Formula, Space group, Case, Method, Shortest H–H distance [Å], Shortest H–Cu distance [Å], Shortest Cu–Cu distance [Å]
Cu, No. 225, "randomly located hydrogen interstitial defects (H_i), 12.0 defects per 100 lattice sites", DFT-PBEsol, 2.52, 1.78, 2.45